Calculated properties

* MoMg₂N₂Br (P6̄m2): PET-MAD-S 1.6 (machine-learned potential) lowest optical phonon at the zone centre (negative if imaginary) -57.43 cm⁻¹
* molybdenum diselenide, free-standing 2D crystal, +2% biaxial strain in its plane: r2SCAN lowest optical phonon at the zone centre (negative if imaginary) 163.8 cm⁻¹
* Al₅As₂Sb₃ (I4̄m2), +1.5% biaxial strain in the (001) plane: SevenNet-l3i5 (machine-learned potential) lowest optical phonon at the zone centre (negative if imaginary) 48.67 cm⁻¹
* MoHfBaO₆ (F4̄3m): PBE (remark: doubtful) lowest optical phonon at the zone centre (negative if imaginary) 31.94 cm⁻¹
* Co₁₂Nb₃Ta (Pmm2): SevenNet-0 (machine-learned potential) lowest optical phonon at the zone centre (negative if imaginary) 54.75 cm⁻¹
* SnTiSe₄, free-standing 2D crystal, -1.5% biaxial strain in its plane: PBEsol lowest optical phonon at the zone centre (negative if imaginary) 23.09 cm⁻¹
* zinc silicon nitride (R3̄m): PET-OMat-S (machine-learned potential) lowest optical phonon at the zone centre (negative if imaginary) 85.22 cm⁻¹
* MoWTe₄ (P6̄m2), +1% biaxial strain in the (0001) plane: rev-vdW-DF2 lowest optical phonon at the zone centre (negative if imaginary) 24.42 cm⁻¹